Simulation summary

## Mg2AgInSe4 (space group I-42m, No. 121), ε_biax = +1.5% in the (100) plane
DFT-r2SCAN results
lattice constant c: 11.95 angstrom
mass density: 4.452 g/cc
mean NN distance: 2.598 angstrom
shortest Ag nearest-neighbour distance: 2.673 angstrom
longest Ag–neighbour distance in the first coordination sphere: 2.673 angstrom
out-of-plane strain normal to (100): -2.148 %

## LaLuCo2Si2 (space group Imma, No. 74)
DFT-PBEsol results
remark: doubtful
lattice constant c: 14.28 angstrom

## CuZn2GaTe4 (space group I-42m, No. 121), ε_biax = -1.6% in the (100) plane
DFT-HSE06 results
lattice constant c: 11.96 angstrom
mass density: 5.761 g/cc
mean NN distance: 2.610 angstrom
shortest Ga nearest-neighbour distance: 2.630 angstrom
longest Ga–neighbour distance in the first coordination sphere: 2.630 angstrom
out-of-plane strain normal to (100): 1.689 %

## GeSi10C (space group P3m1, No. 156), ε_biax = +0.75% in the (11-20) plane
DFT-r2SCAN results
lattice constant c: 18.59 angstrom
mass density: 2.672 g/cc
mean NN distance: 2.251 angstrom
shortest C nearest-neighbour distance: 1.917 angstrom
longest C–neighbour distance in the first coordination sphere: 1.917 angstrom
out-of-plane strain normal to (11-20): -0.479 %